Simulation summary

Formula; System; Functional; Remark; Stable charge state across the InP band gap [e]
near-interfacial O vacancy in the Al2O3/InP(001) heterostructure (In-terminated substrate); 4.6 Å into the amorphous Al2O3 from interface 1, the upper cation-terminated (001) face of InP against Al2O3, at a site bonded to 3 Al; r²SCAN; "one site in one model; shallow levels aren't counted; a charge may be bound only by the small cell; a lower structure may be missing"; 2